Simulation summary

r2SCAN meta-GGA gives Y₅AgZn₂ [I4/mcm, No. 140] an Y 4d partial density of states at the Fermi level per eV per Y atom of 1.20, an Ag 4d partial density of states at the Fermi level per eV per Ag atom of 0.048 and a Zn 3d partial density of states at the Fermi level per eV per Zn atom of 0.012. r2SCAN meta-GGA gives Cu2AgIn [Fm-3m] a Cu 3d partial density of states at the Fermi level per eV per Cu atom of 0.080, an Ag 4d partial density of states at the Fermi level per eV per Ag atom of 0.057, an In 5s partial density of states at the Fermi level per eV per In atom of 0.085 and an In 5p partial density of states at the Fermi level per eV per In atom of 0.45. r2SCAN meta-GGA gives ZrRhIn [Pnma, No. 62] a Zr 4d partial density of states at the Fermi level per eV per Zr atom of 0.76, a Rh 4d partial density of states at the Fermi level per eV per Rh atom of 0.28, an In 5s partial density of states at the Fermi level per eV per In atom of 0.028 and an In 5p partial density of states at the Fermi level per eV per In atom of 0.26. r2SCAN meta-GGA predicts that FePd₅Cu₄ [P4/mmm, No. 123] has a Fe 3d partial density of states at the Fermi level per eV per Fe atom of 0.93, a Pd 4d partial density of states at the Fermi level per eV per Pd atom of 0.22 and a Cu 3d partial density of states at the Fermi level per eV per Cu atom of 0.16.